Simulation summary

Task: estimate the CHGNet 0.3.0 (machine-learned potential) result for GaAlN₂ [R3m, No. 160] (+3.6% biaxial strain in (0001), no Poisson relaxation).
Answer: energy relative to the unstrained structure 34.76 meV per atom and average in-plane stress (σ_xx + σ_yy)/2 (tensile > 0) 13.03 GPa

Task: estimate the PET-MAD-S 1.6 (machine-learned potential) result for Al5PAs4 [Imm2] (remark: without LO-TO splitting).
Answer: ω_max(Γ) 423 cm⁻¹